Calculated properties

Compound & Symmetry & System & Functional & Remark & Calculated band gap [eV] & experiment \\
\hline
Sr3Zn3Ga & P-1 & (010) surface, 11.1 Å film & HSE & - & 0.00 & - \\
MnRh3Ga2 & P-3m1 & (11-20) surface, 4.2 Å film & HSE & - & 0.00 & - \\
Ta3AsP2 & P-6m2 & (11-20) surface, 8.3 Å film & HISS & - & 0.00 & - \\
KNaPdSe2 & Cmc21 & (110) surface, 3.6 Å film & WC & - & 0.90 & - \\
half-Heusler MgPdSb & F-43m & (110) surface, 15.5 Å film & rMGGAC & - & 0.00 & - \\
Sr2IrGa2 & C2/m & (010) surface, 4.3 Å film & HSE & - & 0.00 & - \\
MnAu3 & - & film, in (100) orientation,, about 8 Å thick & HSE12s & - & 0.00 & - \\
KRhF6 & R-3m & (11-20) surface, 3.8 Å film & r²SCAN & - & 0.34 & - \\
Ti7Ni6 & R-3m & - & HSE & - & 0.00 & - \\
L10 VIr & - & (101) surface, 13.1 Å film & HSE & - & 0.00 & - \\
Ga2AlB2As5 & R3m & (11-20) surface, 7.5 Å film & HSE & - & 1.46 & - \\
MgRuAs & P-62m & (10-10) surface, 5.8 Å film & HSE & - & 0.00 & - \\
Mg4Hg4SeSTe6 & Cm & - & GGA-PBEsol & - & 0.00 & - \\
theta-TaN & P-6m2 & (11-20) surface, 7.3 Å film & optB88-vdW & - & 0.00 & bulk TaN (ε, hexagonal, P-62m): band gap 0 eV (a metal, no gap) \\
SnMoSe4 & Cm & free-standing 2D crystal, 2 layers & rVV10 & - & 0.00 & - \\
Pt2PdTeSe5 & Cm & - & HSE06+D3(BJ) & - & 0.00 & - \\
AlSe (aluminum monoselenide) & P63mc & free-standing 2D crystal, 1 layer & HSE06@PBE & - & 2.71 & - \\
Cu2ZnIn2Se5 & Cm & - & HSE & - & 0.73 & - \\
RuPtZnAl & F-43m & (110) surface, 12.7 Å film & HSE & - & 0.00 & - \\
Ag2ZnSiSe2Te2 & Fmm2 & - & HSE & - & 0.74 & - \\
Sc2MoGa5 & I4mm & (100) surface, 12.3 Å film & GGA-PBEsol & - & 0.00 & - \\
V3Ru & Cmcm & - & HSE & - & 0.00 & - \\
BaPt2AsSb & P21/m & - & WC & - & 0.00 & - \\
ZrZn2Al5 & P-1 & - & DFT-LDA & - & 0.00 & - \\
Ba2LaAg6 & P6/mmm & (10-10) surface, 21.6 Å film & HSE12s & - & 0.00 & - \\
Sc4RhInGa2 & R-3m & (11-20) surface, 4.7 Å film & HSE & - & 0.00 & - \\
In4GaAs3Sb2 & Cm & (010) surface, 8.7 Å film & HSE & - & 1.43 & - \\
Sc4Ru3Si & P4/mmm & (110) surface, 4.6 Å film & SG4 & - & 0.00 & - \\
BaMgLaBiO5 & Imm2 & - & optPBE-vdW & - & 2.66 & - \\
Si2N2O & Cmc21 & - & HSE & - & 6.62 & - \\
Mn2TiS4 & C2/m & (110) surface, 9.4 Å film & HSE03 & - & 0.00 & - \\
YbPt2B & P6222 & (11-20) surface, 3.6 Å film & v2-sregTM & 4f levels left out & 0.00 & - \\